Compound	Symmetry	Case	Functional	Remark	Result
amorphous In-Ga-Zn oxide (In:Ga:Zn = 3:1:2)	-	O atom (neighbours Zn at 1.79 Å (which has 3 O), In at 2.06 Å (5 O), In at 2.06 Å (5 O); 3.19 Å from the defect) at an O vacancy (charge +2; the missing O was bonded to 2 In, 1 Ga and 1 Zn; nearest metals In at 2.1 Å, In at 2.3 Å, Ga at 2.4 Å, Zn at 2.9 Å and Ga at 3.3 Å)	HSE06 ΔSCF on r2SCAN geometries	not checked against measurements; a learned potential made the glass; includes a lasting rearrangement of the glass; without the cell's charged background, about 0.2 eV higher per unit of positive charge	core-level O 1s binding-energy shift (relative to its element's mean in the defect-free film) 0.19 eV
amorphous InGaZnO4 with 6.9 OH per nm²	-	O atom (in HMoO3; bonded to Mo, and to Ga of the surface) of the adsorbed product of the step O-MoO2Cl* + H2O → O-MoO2(OH)* + HCl (earlier: MoO2Cl2 binds at O-H and loses Cl as HCl), coverage 0.86 per nm²	r2SCAN ΔSCF on r2SCAN+rVV10 geometries	not checked against measurements; one small patch, and a learned potential made the glass; the surface is metastable, as it has a lower form; the product may have lower forms	core-level O 1s binding-energy shift (relative to O bonded to Mo in gaseous MoO2Cl2) -2.32 eV; initial-state part of the O 1s shift (relative to O bonded to Mo in gaseous MoO2Cl2) -1.17 eV; final-state (screening) part of the O 1s shift (relative to O bonded to Mo in gaseous MoO2Cl2) -1.15 eV
(001)-oriented monoclinic HfO2 on amorphous SiO2	-	O atom (bonded to 4 Hf at 2.11 to 2.52 Å; 2.5 Å from the defect's centre; 2.6 Å into the monoclinic HfO2 from the interface) at an O vacancy (charge 0; 1.5 Å into the monoclinic HfO2 from the interface) in a stack	r2SCAN ΔSCF on HSE06 geometries	atoms' shifts narrowly missed their lab check; one small model of the interface	core-level O 1s binding-energy shift (relative to the same atom without the defect) 0.04 eV
bare (110) face of RuAl	-	O atom (bonded to Ru, and to Al and 2 Ru of the surface; one of 4 alike) of intact adsorbed RuO4, areal coverage of 1.00 per square nanometer	RPBE ΔSCF on r2SCAN+rVV10 geometries	not checked against measurements; partly dissociated, with a bond stretched by over 18%; at best metastable, as a reacted form is lower	core-level O 1s binding-energy shift (relative to O bonded to Ru in gaseous RuO4, after adding the adsorbate-free surface's work function) -4.36 eV
In-Ga-Zn oxide (amorphous, 2:3:1 metal atomic ratio)	-	O atom (neighbours Ga at 1.84 Å (which has 4 O), Ga at 1.86 Å (5 O), Zn at 1.92 Å (5 O)), no defects, quench #2	HSE06 ΔSCF on r2SCAN geometries	not checked against measurements; a learned potential made the glass	core-level O 1s binding-energy shift (relative to its element's mean in the defect-free film) -0.12 eV
α-cristobalite SiO2(101) slab with single (Q3) silanols at a coverage of 4.9 nm⁻²	-	O atom (in Cl3GaHHfO2; bonded to Ga and Hf) of the adsorbed product of the step Ga-O-H* + HfCl4 → Ga-O-HfCl3* + HCl (earlier: GaMe3 binds at O-H and loses Me as CH4, then H2O replaces the grafted group's Me with OH, releasing CH4 (twice)), areal coverage of 0.61 per square nanometer	r2SCAN ΔSCF on r2SCAN+rVV10 geometries	not checked against measurements; the product may have lower forms	core-level O 1s binding-energy shift (relative to O bonded to 2 H in gaseous H2O) -3.38 eV; initial-state part of the O 1s shift (relative to O bonded to 2 H in gaseous H2O) 0.14 eV; final-state (screening) part of the O 1s shift (relative to O bonded to 2 H in gaseous H2O) -3.52 eV
O-covered Ir(111) (0.25 ML, fcc sites, 2×2)	-	O atom (bonded to C; O-C 1.20 Å) of intact adsorbed CoCp(CO)2, areal coverage of 0.98 per square nanometer	RPBE ΔSCF on r2SCAN+rVV10 geometries	not checked against measurements; partly dissociated, with a bond stretched by over 18%; at best metastable, as a reacted form is lower; a bond of the surface opens	core-level O 1s binding-energy shift (relative to O bonded to C in gaseous CoCp(CO)2, after adding the adsorbate-free surface's work function) -3.46 eV
SiO2/4H-SiC stack with (0001) and (000-1) interfaces	-	O atom (bonded to 1 H at 1.03 Å and 2 Si at 1.74 to 1.82 Å; 2.8 Å from the defect's centre; 1.0 Å into the amorphous SiO2 from the interface at the Si face (0001) of 4H-SiC) at interstitial H (charge +1; 3.8 Å into the amorphous SiO2 from the interface at the Si face (0001) of 4H-SiC) in a stack	r2SCAN ΔSCF on HSE06 geometries	atoms' shifts narrowly missed their lab check; one small model of the interface; a bond of the stack has broken	core-level O 1s binding-energy shift (relative to the mean line inside the amorphous SiO2 without the defect) 2.11 eV
amorphous In-Ga-Zn oxide (In:Ga:Zn = 1:3:2)	-	O atom (neighbours Ga at 1.87 Å (which has 4 O), Zn at 2.00 Å (5 O), In at 2.12 Å (5 O)), defect-free, quenched sample 1	HSE06 ΔSCF on r2SCAN geometries	not checked against measurements; a learned potential made the glass	core-level O 1s binding-energy shift (relative to its element's mean in the defect-free film) -0.10 eV
SiO2 on Si(001) (model 2)	-	O atom (bonded to 2 Si at 1.62 to 1.64 Å with an angle of 139°; 3.2 Å from the defect's centre; 1.6 Å into the amorphous SiO2 from the interface) at a Si dangling bond (backed by three Si, a centre of the Pb family) (charge -1; 1.2 Å into the Si from the interface) in a stack	PBEsol ΔSCF on HSE06 geometries	atoms' shifts narrowly missed their lab check; one small model of the interface	core-level O 1s binding-energy shift (relative to the mean line inside the amorphous SiO2 without the defect) -1.32 eV; initial-state part of the O 1s shift (relative to the mean line inside the amorphous SiO2 without the defect) -0.38 eV; final-state (screening) part of the O 1s shift (relative to the mean line inside the amorphous SiO2 without the defect) -0.94 eV
amorphous In-Ga-Zn oxide (In:Ga:Zn = 1:2:1)	-	O atom (neighbours Ga at 1.89 Å (which has 4 O), Ga at 1.93 Å (5 O), Zn at 2.15 Å (4 O), Zn at 2.22 Å (4 O); 2.39 Å from the defect) at interstitial H (charge -1; as H on metal; nearest metals Ga at 1.6 Å, Zn at 2.1 Å, Ga at 2.7 Å, Ga at 3.1 Å and Ga at 3.2 Å)	HSE06 ΔSCF on r2SCAN geometries	not checked against measurements; a learned potential made the glass; usually not the lowest form at this charge; includes a lasting rearrangement of the glass; without the cell's charged background, about 0.2 eV higher per unit of positive charge	core-level O 1s binding-energy shift (relative to its element's mean in the defect-free film) 0.32 eV
amorphous In-Ga-O with In:Ga = 1:1	-	O atom (neighbours Ga at 1.84 Å (which has 4 O), Ga at 1.92 Å (4 O), In at 2.09 Å (5 O); 2.4 Å from the defect) at an O vacancy (charge +2; the missing O was bonded to 2 In and 1 Ga; nearest metals In at 2.2 Å, In at 2.2 Å, Ga at 2.3 Å, Ga at 3.5 Å and Ga at 3.5 Å)	r2SCAN ΔSCF	not checked against measurements; a learned potential made the glass; without the cell's charged background, about 0.2 eV higher per unit of positive charge	core-level O 1s binding-energy shift (relative to its element's mean in the defect-free film) 1.06 eV
a-HfO2/a-SiO2 between TiN(001) electrodes with 1.7 extra O atoms per nm²	-	O atom (bonded to 1 H at 0.99 Å, 1 Si at 1.67 Å and 1 Ti at 2.19 Å; bonded to the added H; 2.1 Å into the amorphous SiO2 from the electrode's outer plane) at interstitial H (2.3 Å into the amorphous SiO2 from the electrode's outer plane) in a stack	r2SCAN ΔSCF	atoms' shifts narrowly missed their lab check; one small model of the interface; the shift's zero is unsure by a few tenths of an eV; includes this model's interface dipole	core-level O 1s binding-energy shift (relative to the mean line 3 to 5.5 Å from the metal in the amorphous HfO2 without the defect) 1.88 eV
surface-fluorinated (-111)-oriented monoclinic HfO2 (fluorine areal density 18.3 nm⁻²)	-	O atom (bonded to Ru, and to Hf of the surface) of intact adsorbed RuO4, areal coverage of 0.76 per square nanometer	PBEsol ΔSCF on r2SCAN+rVV10 geometries	not checked against measurements; the surface is metastable, as it has a lower form; a bond of the surface opens; less sure, as electrons probably drifted into a level that the hole pulls down	core-level O 1s binding-energy shift (relative to O bonded to Ru in gaseous RuO4) -0.32 eV
amorphous In-Zn-O with In:Zn = 1:1	-	O atom (neighbours Zn at 1.90 Å (which has 4 O), Zn at 1.96 Å (4 O), In at 2.18 Å (5 O), In at 2.44 Å (6 O); 1.56 Å from the defect) at an O vacancy (charge +2; the missing O was bonded to 3 In and 2 Zn; nearest metals In at 2.0 Å, In at 2.4 Å, Zn at 2.5 Å, Zn at 2.7 Å and In at 2.7 Å)	HSE06 ΔSCF on r2SCAN geometries	not checked against measurements; a learned potential made the glass; without the cell's charged background, about 0.2 eV higher per unit of positive charge	core-level O 1s binding-energy shift (relative to its element's mean in the defect-free film) 0.19 eV
bare CoSi2(111) slab whose topmost trilayer is Si–Co–Si	-	O atom (in OH; bonded to H, and to Si and Co of the surface) of reacted CF3COOH (split into OH (on Co and Si) and C2F3O (on Co and Si)), areal coverage of 0.91 per square nanometer	PBEsol ΔSCF on r2SCAN+rVV10 geometries	not checked against measurements; other products may be lower	core-level O 1s binding-energy shift (relative to O bonded to H and C in gaseous CF3COOH, after adding the adsorbate-free surface's work function) -4.07 eV
bare Cu(111)	-	O atom (bonded to Mo) of intact adsorbed MoO2Cl2, coverage 1.14 per nm²	RPBE ΔSCF on r2SCAN+rVV10 geometries	not checked against measurements; partly dissociated, with a bond stretched by over 18%; at best metastable, as a reacted form is lower	core-level O 1s binding-energy shift (relative to O bonded to Mo in gaseous MoO2Cl2, after adding the adsorbate-free surface's work function) -3.78 eV
amorphous Ga-Zn-O with Ga:Zn = 5:1	-	O atom (of a hydroxyl; neighbours Ga at 1.84 Å (which has 4 O), Ga at 1.89 Å (5 O); H at 1.044 Å; 1.04 Å from the defect) at interstitial H (charge +1; as a hydroxyl; nearest metals Ga at 2.3 Å, Ga at 2.4 Å, Zn at 2.4 Å, Ga at 2.7 Å and Ga at 2.8 Å)	r2SCAN ΔSCF	a learned potential made the glass; without the cell's charged background, about 0.2 eV higher per unit of positive charge	core-level O 1s binding-energy shift (relative to its element's mean in the defect-free film) 0.95 eV
α-Al2O3	-	(Ga_Al–H_i) defect complex, charge -1, atom: O with 3 Al at 1.83 to 1.94 Å and 1 Ga at 1.95 Å, 2.0 Å from the defect	PBEsol ΔSCF on r2SCAN geometries	such values missed their lab check	core-level O 1s binding-energy shift (relative to the perfect crystal) -0.78 eV
In-Ga-Zn oxide (amorphous, 5:1:3 metal atomic ratio)	-	O atom (of a hydroxyl; neighbours In at 2.17 Å (which has 6 O), In at 2.24 Å (6 O), In at 2.34 Å (6 O); H at 0.973 Å; 0.97 Å from the defect) at an O vacancy holding two H (charge +2; as one H on metal and a hydroxyl; the missing O was bonded to 3 In and 1 Zn; nearest metals In at 2.0 Å, In at 2.5 Å, In at 2.6 Å, Zn at 2.6 Å and In at 3.6 Å)	HSE06 ΔSCF on r2SCAN geometries	a learned potential made the glass; without the cell's charged background, about 0.2 eV higher per unit of positive charge	core-level O 1s binding-energy shift (relative to its element's mean in the defect-free film) 1.68 eV
HfZrO4	Pc	vacancy of O next to a vacancy of O, polar orthorhombic phase, Hf and Zr in alternate (001) planes, charge -2, on the O site with 2 Hf at 2.04 to 2.13 Å and 1 Zr at 2.17 Å and the O site with 2 Hf at 2.13 to 2.25 Å and 2 Zr at 2.13 to 2.26 Å, atom: O with 2 Hf at 2.06 to 2.15 Å and 2 Zr at 2.06 to 2.82 Å, 4.4 Å from the defect	PBEsol ΔSCF on r2SCAN geometries	such values missed their lab check	core-level O 1s binding-energy shift (relative to the same site in the perfect crystal) -0.62 eV; core-level O 1s binding-energy shift (relative to the mean over O's sites in the perfect crystal) -0.40 eV
In-Ga-Zn oxide (amorphous, 1:4:1 metal atomic ratio)	-	O atom (neighbours Ga at 1.86 Å (which has 4 O), Ga at 1.88 Å (4 O), Ga at 1.92 Å (4 O)), no defects, quench #2	HSE06 ΔSCF on r2SCAN geometries	not checked against measurements; a learned potential made the glass	core-level O 1s binding-energy shift (relative to its element's mean in the defect-free film) 0.47 eV
bare monoclinic ZrO2(-111)	-	O atom (in OH; bonded to H, and to Zr of the surface; accepting an H bond from O) of reacted H2O (split into OH (on Zr) and H (on O)), coverage 0.75 per nm²	PBEsol ΔSCF on r2SCAN+rVV10 geometries	not checked against measurements; other products may be lower	core-level O 1s binding-energy shift (relative to O bonded to 2 H in gaseous H2O) -3.94 eV
Al2O3 on GaN(0001)	-	O atom (bonded to 3 Al at 1.79 to 2.17 Å; 5.1 Å from the defect's centre; 4.7 Å into the amorphous Al2O3 from the interface at the N face (000-1) of GaN) at an O vacancy (charge 0; 4.8 Å into the amorphous Al2O3 from the interface at the Ga face (0001) of GaN) in a stack	PBEsol ΔSCF on HSE06 geometries	atoms' shifts narrowly missed their lab check; one small model of the interface; the glass has partly ordered	core-level O 1s binding-energy shift (relative to the same atom without the defect) -0.03 eV; initial-state part of the O 1s shift (relative to the same atom without the defect) -0.02 eV; final-state (screening) part of the O 1s shift (relative to the same atom without the defect) -0.01 eV